Calculated properties

Calculations on a magnesium interstitial in diamond-cubic Ge [Fd-3m, cubic] (charge +2) with DFT (PBEsol) (remark: the host's gap nearly or wholly closes in this functional) yield a longitudinal force constant Φ_L(Mg–Ge) for the 4 Ge atoms nearest to Mg of 3.8 eV/Å² and a Mg–Ge stretching force constant for the 5th to 10th nearest Ge atoms of 1.6 eV/Å².